DFT results

amorphous InGaZnO4 (cooled at 3 K/ps), Ga atom (bonded to 4 O; 3.00 Å from the defect) at interstitial H (charge -1; as H on metal; nearest metals Zn at 1.6 Å, Zn at 1.8 Å, Ga at 3.0 Å, Zn at 3.4 Å and Zn at 3.4 Å) by HSE06 on r2SCAN geometries (remark: such values missed their lab check; a learned potential made the glass; usually not the lowest form at this charge; includes a lasting rearrangement of the glass) => ⁷¹Ga C_Q -20.1 MHz